r2SCAN+SOC gives InNb₃O₉ [P2₁, #4] a spin-orbit-induced spin splitting in the valence band of 1 meV, a conduction-band spin splitting of 0.00 meV and a spin-splitting parameter α of the conduction band of 0.05 eV Å.